Simulation summary

AlN(112̄0) (clean surface), reaction AlCl3(g) → AlCl2* + Cl* (dissociative adsorption; AlCl2 goes to the N atom and Cl to the Al atom) at two bonded surface atoms (bare Al and bare N), calculated in a cell of 1.07 square nanometers; HSE06-D3(BJ)//r²SCAN+rVV10 (remark: its k-points omit Γ, so the gap may be too wide); computed E_gap (thin slab, incl. surface states, before reaction): 4.75 eV; E_HOMO − E_vac of the slab before the reaction step: -6.55 eV; lowest unoccupied eigenvalue of the slab prior to the step (E_vac = 0): -1.80 eV; computed gap between the highest occupied and lowest unoccupied levels of the thin slab bearing the adsorbed products (surface states included): 4.31 eV
Al2SbAs [P-4m2], interstitial Si, an ordered alloy, with the pure elements as reservoirs; rev-vdW-DF2 with HSE06 band edges (remark: a lower state may be missing; not checked against measurements); ΔH_f (E_F = E_VBM + E_g/2): 2.44 eV; most stable charge state with the Fermi level at midgap: 2 e